formula & method & dTS(Al-N), breaking bond [Å] & magnitude of the imaginary vibrational wavenumber at the saddle point, slab kept rigid [cm⁻¹] & transition-state net Bader charge of the adsorbate [e] & ZPE(TS) − ZPE(reactant state) [eV] \\
\hline
reaction Al(CH3CH(CH2)CH3)2(N(CH3)2)* → Al(CH3CH(CH2)CH3)2* + N(CH3)2* on Al-terminated Al3Ti(110) & rev-vdW-DF2 & 3.33 & 117 & -0.88 & -0.05 \\
formation of surface-bound Al(N(CH3)2) and N(CH3)2 fragments from adsorbed Al(N(CH3)2)2 on the (110) face of IrAl terminated by aluminum and iridium & rev-vdW-DF2 & 2.62 & 173 & 0.62 & -0.06 \\